DFT results

HSE06 predicts that Ta2WTi in Fm-3m (remark: doubtful) has an avg. Fermi velocity vF of 5.377 10⁵ m/s.
PBEsol predicts that Ag2In in R3m, #160 (remark: doubtful) has an avg. Fermi velocity vF of 9.908 10⁵ m/s.
HSE06 predicts that SrPdCu2 in R-3m, #166 (lattice parameters set to SrAgCu2 values) has an avg. Fermi velocity vF of 8.197 10⁵ m/s.
HSE06 gives ZrInSi2 in P4/mmm (on the lattice of ZrInAl2) (remark: doubtful) an avg. Fermi velocity vF of 6.076 10⁵ m/s.
PBEsol+SOC predicts that Mo2RhIr in Pmmm, #47 has an avg. Fermi velocity vF of 5.798 10⁵ m/s.
PBEsol gives W2IrRu in Cmmm, #65 (remark: doubtful) an avg. Fermi velocity vF of 5.600 10⁵ m/s.
LDA predicts that Ba3La in Pmm2, #25 (lattice parameters set to Ba3Sr values) (remark: doubtful) has an avg. Fermi velocity vF of 1.924 10⁵ m/s.
r2SCAN+D3(BJ)-ATM+SOC predicts that Pt2CdAl in P4/mmm, #123 (remark: doubtful) has an avg. Fermi velocity vF of 7.451 10⁵ m/s.